We ran optB88-vdW on Ti₂NbGa₂ in P4/mbm and found that its electronic DOS in a window of about ±0.2 eV centered on the Fermi energy is 0.999 states/eV per atom.
We ran DFT (LDA) on Ba₂YZrO₆ in C2/m (remark: doubtful: the average over energy may be far from the value at the Fermi level itself, and can even change the other way) and found that its electronic DOS in a window of about ±0.2 eV centered on the Fermi energy is 1.016 states/eV per atom.
We ran HISS on Zr₄MnPd₃ in P4/mmm and found that its electronic DOS in a window of about ±0.2 eV centered on the Fermi energy is 0.614 states/eV per atom.
When NiPd4In in Cmmm (at 3 GPa) is calculated with DFT-HSE06, the electronic DOS in a window of about ±0.2 eV centered on the Fermi energy is 0.267 states/eV per atom, the electron spin polarization in an energy window around EF is -1.54 % and the maximum site-projected spin moment is 0.987 μ_B.